formula; symmetry; case; method; remark; surface energy σ [J m-2]
LiMgAlNb6O11; P21/m; (201) surface; r2SCAN; -; 1.62
Ga15PbSnSb15; Cm; (010) surface; r2SCAN; -; 0.56
Zr₂CO(311); Fd-3m; -; r2SCAN; -; 2.07
SnRa₃Si₃Se(24-1); C2/m; -; r²SCAN+rVV10; perhaps lowered by a distortion; 0.65
Ba3B2N4; Pm-3m; (321) surface; r2SCAN; perhaps lowered by a distortion; 0.72
BST50(101); P4/mmm; -; r2SCAN; -; 1.22
Ni₆FeSi(111); Fm-3m; -; r2SCAN; -; 2.11
Si₁₆C₁₅O(010); Pm; -; r2SCAN; -; 2.27
Ge11MoTe8Se4; P3m1; (10-10) surface; r²SCAN+rVV10; perhaps lowered by a distortion; 0.36
Ni₂W₃CP(211); Fd-3m; spin polarisation off; r2SCAN; -; 2.63
CaWO4; I41/a; (101) surface; r2SCAN; -; 0.70
tungsten tetraboride(01-12); R-3m; -; r²SCAN+rVV10; -; 3.12
GaCo₃Ta₃SiAs(010); P2₁2₁2₁; spin polarisation off; r2SCAN; -; 2.50
TlPt(0001); P6/mmm; -; r2SCAN; -; 0.57
Cu6Mg3As4S12; R3; (02-21) surface; r2SCAN; -; 0.45
BaSb₂Te₄(100); C2/m; -; r²SCAN+rVV10; -; 0.28
GaCo₄Ti₃(10-10); R-3m; -; r2SCAN; -; 2.71
TiAlLaSrO₆(110); F-43m; -; r2SCAN; may be polar; 4.16
copper(I) perrhenate(001); Cmcm; -; r²SCAN+U+rVV10; -; 0.43
Cu2MgSiTe4; I-42m; (102) surface; r²SCAN+rVV10; -; 0.52
AlTa₂Ti₂C₃ MAX phase(10-11); -; -; r2SCAN; -; 2.49
NiCa₂Si₃(011); C222₁; spin polarisation off; r2SCAN; -; 1.00
Ge₃Se₅(0001); P-3m1; -; PBEsol; -; 0.06
Ir₈As₈Te₃Se₅(100); P1; -; r²SCAN+rVV10; -; 1.13